Task: estimate the DFT-r2SCAN result for La2Au7Zn12 (P-3, trigonal).
Answer: resistivity times mean free path along worst axis 25.3 ×10⁻¹⁶ Ω m²

Task: estimate the DFT-r2SCAN result for Na3Li3Al2F12 (Ia-3d, cubic).
Answer: mean Bader basin volume (Na) 8.1 Å³, mean Bader basin volume (Li) 2.9 Å³, mean Bader basin volume (Al) 3.0 Å³ and mean Bader basin volume (F) 14.9 Å³